Simulation summary

r²SCAN run on rhombohedral Lu3ScO6 (R-3, rhombohedral) finished: net magnetic moment = 0.00 μB per atom
r²SCAN run on monoclinic Y3Ni2 (C2/m, monoclinic) finished: net magnetic moment = 0.07 μB per atom
r2SCAN+rVV10 run on orthorhombic SrNb2Se4 (Cmm2, orthorhombic) finished: net magnetic moment = 0.00 μB per atom
r²SCAN run on hexagonal Sr3(BO3)P (P6_3/mmc, hexagonal) finished: net magnetic moment = 0.00 μB per atom
r²SCAN run on tetragonal Ti12Mo4N15 (P4/mmm, tetragonal) finished: net magnetic moment = 0.00 μB per atom
r²SCAN run on Sc5Rh2 (C2/c) finished: net magnetic moment = 0.00 μB per atom
r²SCAN run on orthorhombic K24Ir8O33 (Amm2, orthorhombic) (remark: the magnetic order is undecided) finished: net magnetic moment = 0.12 μB per atom
r²SCAN run on tetragonal LaPrSn6 (P4/mmm, tetragonal) (remark: 4f moments left out) finished: net magnetic moment = 0.00 μB per atom
r²SCAN run on tetragonal Cu15Sb4BTe20 (P-4, tetragonal) finished: net magnetic moment = 0.00 μB per atom
r²SCAN run on orthorhombic MoIrPt7 (Fmm2, orthorhombic) finished: net magnetic moment = 0.00 μB per atom
r2SCAN+rVV10 run on Mo3AsTe3 (P63/m) finished: net magnetic moment = 0.19 μB per atom
r²SCAN run on FeRh2Zn (I4/mmm) finished: net magnetic moment = 1.14 μB per atom
r2SCAN+rVV10 run on PbLu2S4 (Pnma) finished: net magnetic moment = 0.00 μB per atom
r2SCAN+U run on PbV2O7 (R-3c) finished: net magnetic moment = 0.00 μB per atom
r2SCANh run on monoclinic SnGe2O6 (C2/c, monoclinic) finished: net magnetic moment = 0.00 μB per atom
r²SCAN run on hexagonal calcium hexafluorosilicate (CaSiF6) (P6_3/m, hexagonal) finished: net magnetic moment = 0.00 μB per atom
r²SCAN run on LiPt2Ga (P4/mmm) finished: net magnetic moment = 0.00 μB per atom
r2SCAN+U run on Ca2AgCu6Pt7O24 (P-1) (remark: the magnetic order is undecided) finished: net magnetic moment = 0.08 μB per atom
r²SCAN run on Ce7SnO16 (Fm-3m) finished: net magnetic moment = 0.00 μB per atom
GGA-PBEsol run on monoclinic Rb6BaBi4Hf4O18 (P2/m, monoclinic) finished: net magnetic moment = 0.00 μB per atom
r²SCAN run on Bi2W2O9 (Pbcn) finished: net magnetic moment = 0.00 μB per atom
r²SCAN run on orthorhombic MoNiPt (Pmmn, orthorhombic) finished: net magnetic moment = 0.00 μB per atom
r²SCAN run on tetragonal CoRh4Ge2 (P4/mmm, tetragonal) (remark: the magnetic order is undecided) finished: net magnetic moment = 0.00 μB per atom
r²SCAN run on monoclinic Ba9Zr8TeO27 (Cm, monoclinic) finished: net magnetic moment = 0.00 μB per atom
r²SCAN run on Rb2NaTmF6 (I4/m) (remark: 4f moments left out) finished: net magnetic moment = 0.00 μB per atom
r²SCAN run on CsRhGe (P4/nmm) finished: net magnetic moment = 0.00 μB per atom
r2SCAN+U run on tetragonal iron(III) tantalate (FeTaO4) (I4_1md, tetragonal) finished: net magnetic moment = 0.00 μB per atom
r²SCAN run on CdSiN2 (I-42d) finished: net magnetic moment = 0.00 μB per atom
r2SCANh run on triclinic LiLa7Ta7IO32 (P1, triclinic) finished: net magnetic moment = 0.00 μB per atom
r²SCAN run on rhombohedral CuSc15O24 (R-3, rhombohedral) (remark: the magnetic order is undecided) finished: net magnetic moment = 0.05 μB per atom
rev-vdW-DF2 run on rhombohedral BaPb2As2 (R-3m, rhombohedral) finished: net magnetic moment = 0.00 μB per atom
r2SCAN+rVV10 run on monoclinic Bi2CoIrSe2 (P2_1, monoclinic) finished: net magnetic moment = 0.00 μB per atom